DFT results

formula, space group, system, functional, remark, result
Sc2AlN3, C2/c, +1.5% biaxial strain in the (100) plane, PBEsol, -, lattice constant a 5.280 Å; unit-cell edge length b 9.408 Å; cell length c 5.393 Å; volumetric mass density 4.173 g/cm3; mean nearest-neighbour (NN) spacing 2.143 Å; minimum first-shell distance around Al 2.105 Å
SnSi7Ge8, P-4m2, +3% shear strain between [001] and [100], PET-OMAD-S (machine-learned potential), -, total energy per atom referenced to zero strain 3.030 meV per atom; τ_shear 1.470 GPa
Pb2ZrTiO6 (PZT 50/50), R3m, -, WC, -, calculated bandgap 2.6 eV
AuNaTe4, P2/c, -, PBE+rVV10L, -, calculated bandgap 0.2 eV
ordered Hf0.75Zr0.25Se2, P-42m, -, PBEsol, -, formation enthalpy -1.1 eV per atom
NaOH (sodium hydroxide), R3m, -, mBJ, doubtful, harmonic mean of the directional hole effective masses 2.634 mₑ
FeCrLa2O6, P2_1/c, -, PBE+U, -, maximum spin magnetic moment on a single atom 4.270 Bohr magnetons
Zn2PCl, P3m1, +1.5% biaxial strain in the (0001) plane, PBE+D3(BJ), -, total energy per atom referenced to zero strain 3.404 meV per atom; mean in-plane stress (negative in compression) 1.961 GPa
PbGe3, P-6m2, -, PBE, -, atomic volume 29 Å^3/atom
In2NP, P3m1, -, CHGNet 0.3.0 (machine-learned potential), -, atomic volume 21 Å^3/atom
NiPtGeSi, Pmn2_1, sheared by +2.25% between the [100] and [010] axes, r²SCAN, doubtful: it includes the strain energy of another functional's geometry, total energy per atom referenced to zero strain 1.874 meV per atom
Ru3Gd2Si5, Ibam, -, PBE+U, -, maximum spin magnetic moment on a single atom 6.900 Bohr magnetons
GaSi3, Fm-3m, -, revPBE, doubtful, "near-Fermi-level density of states (DOS, window half-width ≈ 0.2 eV) 0.480 states/eV per atom; average v_F 12.31 10⁵ m/s"
Pt2Ir2GeSi3, Pm, -, PET-OMAD-S (machine-learned potential), without LO-TO splitting, maximum zone-center phonon frequency (no LO-TO splitting) 415 cm^-1
bridgmanite (magnesium metasilicate), -, [100] axis strained uniaxially by +1.5%, LDA, -, harmonic mean of the directional hole effective masses 1.400 mₑ; total energy per atom referenced to zero strain 2.817 meV per atom; applied uniaxial stress (σ > 0 for tension) 7.149 GPa
NbTaLu2O8, Immm, -, HSE06@PBE, -, calculated bandgap 4.4 eV